Computed values

amorphous InGaZnO4 with 6.9 OH per nm², reaction O-ZrCl3* + H2O → O-ZrCl2(OH)* + HCl (co-reactant's ligand exchange; following O-H* + ZrCl4 → O-ZrCl3* + HCl; the grafted Zr is bonded to one O and one OH of the surface), 1.16 nm² cell / transition-state theory on r2SCAN+rVV10 (remark: this method missed its lab check on barriers; a higher saddle may lie on the way; one patch of a glass that a learned potential made; other bonds change too; the products lie above the transition state; the reference surface relaxed to a lower form) / log10 of the rate constant of crossing the barrier in s⁻¹ (from the adsorbed state, 400 °C) 5.7
bare Ru(0001) surface, inhibitor layer of pinacolborane (bound by HBpin → BC6H12O2* + ½ H2), 1.57 nm² of surface per supercell / RPBE//r2SCAN+rVV10 (remark: r2SCAN+rVV10 missed its lab check on layers' densities and losses) / saturation coverage (until sites run out or further molecules gain over 1.6 eV less than the first) 2.5 molecules per nm²
bare Cu(111), (diisopropylamino)silane adsorbed on a full inhibitor layer of aniline (bound by aniline → C6H6N* + ½ H2; 5.4 per nm²), less one molecule per cell,, 1.48 nm² cell / r2SCAN+rVV10 (remark: not checked against measurements) / molecular adsorption energy (negative if bound) -0.39 eV
4H-SiC (P63mc), vacancy of Si next to interstitial H, 4H polytype, charge -3, on the Si site with 4 C at 1.88 to 1.89 Å / r2SCAN meta-GGA (remark: such values missed their lab check) / initial-state C 1s binding-energy shift from the perfect crystal (one atom 1.5 Å from the defect's centre) -1.56 eV / initial-state C 1s binding-energy shift from the perfect crystal (one atom 2.2 Å from the defect's centre) -2.68 eV / initial-state C 1s binding-energy shift from the perfect crystal (mean over 2 atoms 2.3 Å from the defect's centre) -2.82 eV / initial-state C 1s binding-energy shift from the perfect crystal (one atom 3.0 Å from the defect's centre) -1.23 eV
the gas-phase dissociative ionization e⁻ + OsBr4 → OsBr3⁺ + Br + 2 e⁻ / ωB97M-V//ωB97X-D3(BJ) (remark: not checked against measurements; a ground state's spin is unsure) / thermochemical threshold energy at 0 K 10.97 eV
(Na, Y)-codoped w-ZnO with Na on 4.17% and Y on 4.17% of cation sites, stress-free, Zn44Na2Y2O48 SQS supercell, one configuration / r2SCAN+rVV10 (remark: this method missed its lab check) / optical permittivity perpendicular to c 4.23 / optical permittivity along c 4.28
two Sc atoms substituting for Al, paired, at the 180° domain wall on (21-30) in wurtzite AlN, IDB* with kinks 2.5 u.c. apart, migration step = shift of the existing kinks, q = 0, r_1 = (0.333, 0.667, 0), r_2 = (-0.667, -0.333, 0) (fractional, nonpolar parent cell), A_wall = 82 Å² per defect / r2SCAN+rVV10 (remark: not checked against measurements) / binding energy to the wall (positive if they attract) 0.051 eV / size of its energy difference between the two domains 0.000 eV
amorphous fluorinated silicon oxide (SiOF) with 7 at.% fluorine (simulation cell Si36F8O68), one Kr atom, lowest-energy solute site in one amorphous cell, centred 3.3 Å from the nearest atom of the solute-free host, minimum solute–host separation r(Kr–F) = 3.32 Å / PBE0-D3(BJ) on r2SCAN+rVV10 geometries (remark: not checked against measurements; the glass is a bond-switching model) / solution energy (from the free gas, negative if bound) -0.29 eV
Ga dangling bond back-bonded to three N atoms near the Al2SiO5/GaN(0001) interface, 0.9 Å into the GaN from interface 1, the Ga face, (0001), of GaN against Al2SiO5, total charge 0, reaction: Ga• + HF → Ga-F + H / r2SCAN meta-GGA (remark: one path at one site in one model; not checked against measurements) / energy of the transition state relative to the neutral dangling bond alone and HF in the gas 1.16 eV / energy of the final state relative to the neutral dangling bond alone and HF in the gas 0.49 eV / reaction energy from separated reactants to separated products 0.45 eV
a-SiO2 with an OH site density of 4.1 sites/nm², reaction O-H* + Ru(C6H6)(chd) → O-Ru(C6H6)(chd·H)* (Ru(C6H6)(chd) = (benzene)(1,3-cyclohexadiene)ruthenium) at a full inhibitor layer of bis(dimethylamino)dimethylsilane (bound by SiMe2(NMe2)2 + H* → SiC4H12N* + C2H7N; 2.1 per nm²), less one molecule per cell,, in-plane cell area 1.45 nm², pressure of the gas 10 Pa / transition-state theory on ωB97M-V//r2SCAN+rVV10 (remark: not checked against measurements; from a constrained structure, not a true saddle; one patch of a glass that a learned potential made; the reference layer relaxed to a lower form; the slab has a lower form; with estimated vibrations) / Arrhenius activation energy of the reaction from the adsorbed state (250 °C) 2.01 eV / log10 of the rate constant of the reaction from the adsorbed state in s⁻¹ (250 °C) -6.8 / log10 of the reverse rate constant in s⁻¹ (250 °C) -1.3 / log10 of the forward rate per site in s⁻¹, ignoring the reverse reaction (250 °C) -12.6
HfO2 (polar orthorhombic, Pca2_1) co-doped with Gd on 6.25% and Ti on 3.12% of cation sites, with charge-compensating vacancies on 1.56% of the O sublattice, cell and ions relaxed to zero stress, single Hf29Gd2TiO63 SQS cell, single-domain state, 1 along the long axis, 3 along P measured from the fluorite phase / r2SCAN+rVV10 / clamped-ion piezoelectric constant e33 0.57 C/m² / internal-strain part of the piezoelectric constant e33 -1.75 C/m² / clamped-ion elastic constant C33 445 GPa
γ-InSe (R3m), Sb on Se's site, on the 3a site with 3 In neighbours at a mean 2.65 Å, in the growth that favours it most, with chemical potentials relative to the elements of -0.41 eV for Sb and -1.31 eV for Se / r2SCAN+rVV10 with HSE06 band edges (remark: not checked against measurements) / formation energy with Fermi level at valence band top (charge 0) 1.36 eV / formation energy with Fermi level at valence band top (charge -1) 1.51 eV / formation energy with Fermi level in mid gap 0.93 eV
the gas-phase dissociative electron attachment e⁻ + BMe(NH3) → B(NH3) + CH3⁻ / r2SCAN-D4//ωB97X-D3(BJ) (remark: not checked against measurements) / thermochemical threshold energy at 0 K 3.60 eV
Ti(N(CH3)2)4 + Si2H6 → Ti(N(CH3)2)3(SiH3) + SiH3N(CH3)2 (silylation, gas phase) / PW6B95-D3(BJ)//ωB97X-D3(BJ) (remark: not checked against measurements; part of the path wasn't followed, so the barrier may be higher) / activation enthalpy at 298 K (from separated reactants, singlet path) 56.6 kJ/mol
the aqueous equilibrium [TaO(OH)3(H2O)2] + C5H8O2 ⇌ [Ta(C5H7O2)(OH)4] + 2 H2O, ligand, in any protonation state: acetylacetonate / ωB97M-V/SMD//B3LYP-D4 with 12 explicit outer waters plus a DLPNO-CCSD(T) correction found without them (remark: not checked against measurements, and ωB97M-V/SMD's mean absolute error on binding constants is 1.8 log units) / log10 of the equilibrium constant at 25 °C -0.8
the aqueous cleavage of the Si-O bond of Si(OSiH3)2(CH3)-OSiH3 (a cluster model of a low-k organosilicate) by H2PO4⁻, 3 further explicit waters, etchant at 1 mol/L, associative path / r2SCAN-D4/SMD//B3LYP-D4 (remark: this method missed its lab check) / Gibbs energy of the reactant complex relative to the separated reactants (25 °C) 24.0 kJ/mol / Gibbs energy of the first transition state relative to the separated reactants (Si-O forms, 25 °C) 66.5 kJ/mol / Gibbs energy of the intermediate relative to the separated reactants (adduct, 25 °C) 55.6 kJ/mol / Gibbs energy of the second transition state relative to the separated reactants (Si-O breaks and H transfer, 25 °C) 69.0 kJ/mol / Gibbs energy of the product complex relative to the separated reactants (25 °C) 18.3 kJ/mol
fcc Ir symmetric tilt Σ5 (210)/[001] GB with Ru solute, Ir substitutional site, 3.7 Å off the boundary plane, 1 solute/0.83 nm² / r2SCAN meta-GGA (remark: this method missed its lab check) / segregation energy from a substitutional site in bulk Ir (negative if bound) 0.02 eV
V_O defect in amorphous In-Ga-Zn oxide, In/Ga/Zn = 1/2/1, electron chemical potential at the CBM, ½O2 as the reservoir / HSE06 hybrid DFT (remark: a learned potential made the glass; not checked against measurements) / standard deviation over sites of the formation energy (charge +2) 0.76 eV / standard deviation over sites of the formation energy (charge 0) 0.30 eV
the gas-phase ion-pair formation e⁻ + c-C3F6O → C3F5O⁺ (SMILES FC(F)(F)[C]1OC1(F)F) (rearranged) + F⁻ + e⁻, parent molecule: hexafluoropropylene oxide / r2SCAN-D4//ωB97X-D3(BJ) (remark: not checked against measurements) / thermochemical threshold energy at 0 K 10.14 eV
gas-phase dissociative electron attachment e⁻ + GaMe2(OH) → GaMe2 + OH⁻ / B2GP-PLYP-D3(BJ)//ωB97X-D3(BJ) (remark: not checked against measurements) / thermochemical threshold energy at 0 K 2.95 eV
SiCl2F2/NiSi(111) with mixed Ni/Si termination / RPBE//rev-vdW-DF2 (remark: the same calculation in rev-vdW-DF2 missed its lab check) / adsorption energy (negative if bound) 0.18 eV / formation energy (against HF(g), SiH4(g), HCl(g) and H2(g)) -3.50 eV
wurtzite AlN with Be on 12.5% of the cation sites and compensating vacancies on 4.17% of the N sites, stress-free, Al42Be6N46 SQS supercell, one configuration / DFT (PBEsol) (remark: the same calculation in r2SCAN+rVV10 missed its lab check) / optical permittivity perpendicular to c 4.55 / optical permittivity along c 4.78
gas-phase dissociative ionization e⁻ + RhCp(C2Me2)(CO) → Rh(C2Me2)(CO) + Cp⁺ + 2 e⁻, C2Me2: 2-butyne / B2GP-PLYP-D3(BJ)//ωB97X-D3(BJ) (remark: not checked against measurements) / thermochemical threshold energy at 0 K 11.96 eV
Zr-doped Cu(111)/bcc Ta(110) coincidence interface, substituting on the most open Cu site, one solute atom per 0.78 nm², matched at 14:10 surface cells, rotated by 10.2°, Ta strained by 3.1% and -2.7% / r2SCAN meta-GGA (remark: not checked against measurements; an idealized interface, with no sites tried inside the Ta) / segregation energy from a substitutional site in bulk Cu (negative if bound) -0.34 eV